First-principles data

PET-OMat-S (machine-learned potential) run on Ag2P2S3Te3 in Cm finished: highest zone-center phonon frequency of the computed cell = 522.8 cm-1
PBE0@PBE run on SnSi2 in I-4m2, (100) surface, 8.2 Å film, hydrogen-capped finished: theoretical Eg = 2.11 eV
LDA run on CGe2Si3 in I-4m2, (1 0 0) surface, 3.6 Å film finished: E_vac − E_VBM = 4.42 eV
rVV10 run on 2H-SnS2 in P-3m1, sheet, 2 layers finished: mean nearest-neighbour distance = 2.621 angstrom, thickness d from the bottommost to the topmost atom = 8.837 angstrom, mean interlayer distance = 5.852 angstrom
MACE-MPA-0 (machine-learned potential) run on Ga2In2SSe3 in Fmm2 finished: mean atomic volume = 26.9 Å³ per atom
PBEsol run on Hf2S3Se3Zr, neutral antisite zirconium on the hafnium sublattice (ZrHf) (next to 5 S and 1 Se) in a sheet, 27-atom cell, from the pure elements finished: formation energy = 0.06 eV
PBE run on chalcopyrite CuInSe2, (1 1 0) surface, 4.1 Å film finished: EA = 3.94 eV; vs experiment: CuInSe2 (I-42d): electron affinity = 4.6 eV
optB88-vdW run on ReSe4W in Cm, ultrathin sheet, 1 layer finished: near-Fermi-level density of states (DOS, window half-width ≈ 0.2 eV) = 0.378 states/eV per atom
r2SCAN run on F6ScY in Fm-3m (remark: doubtful) finished: effective mass of electrons = 2.02 m_0
LDA run on HgN2Ti in P3m1, substitutional carbon impurity at the nitrogen site (CN) (4-fold site), 1 in 18 (remark: doubtful: the moment doesn't fit the electron count, so bands are partly filled on this k-mesh) finished: net spin magnetic moment per cell = 0.731 μB, max. atomic spin moment ms = 0.100 μB
PBE run on SrZn13 in Fm-3c, neutral zinc self-interstitial (Zn_i), 28-atom cell, Sr-rich (remark: doubtful: it includes the strain energy of another functional's geometry) finished: formation energy = 3.86 eV
HSE06@PBE run on F3Rh in R-3c finished: theoretical width of the largest electronic gap close to EF = 2.619 eV, theoretical gap between the highest occupied and lowest unoccupied levels = 2.619 eV